First-principles data

We ran PBE0-D3(BJ)//ωB97X-D3(BJ) on electron-induced heterolytic cleavage of gas-phase Sb(CF3) into the Sb cation and the CF3 anion (remark: not checked against measurements; an atom's spin-orbit lowering may be too small) and found that its reaction threshold energy from thermochemistry at 0 K is 9.23 eV.